Calculated properties

Formula; Symmetry; Functional; Calculated minimum direct energy gap [eV]
Cs2SrS2O8; R-3m, no. 166; HSE; 7.595